Calculated properties

Task: estimate the HSE result for a boron antisite on the nitrogen site paired with a beryllium-for-boron substitution in hexagonal BN (at the measured lattice, charge 0, spin 1/2, about Cs symmetry, nucleus: B with 2 B at 1.59 Å, part of the defect and with the most spin).
Answer: ¹¹B quadrupolar coupling constant C_Q -6.15 MHz, asymmetry parameter η 0.71, spin density integrated over the atom's Voronoi cell 0.548 electrons, s-projected spin magnetization within the atom's PAW sphere 0.025 electrons and local p-channel spin population (PAW-sphere projection) 0.261 electrons

Task: estimate the r²SCAN on HSE06 geometries result for an arsenic antisite on the gallium site paired with a boron-for-gallium substitution in ZB GaAs (charge +1, spin 1/2, about Cs symmetry, nucleus: B with 4 As at 2.13 to 2.16 Å, part of the defect, 2.13 Å from the atom with the most spin).
Answer: ¹¹B quadrupolar coupling constant C_Q -0.13 MHz and spin density integrated over the atom's Voronoi cell 0.023 electrons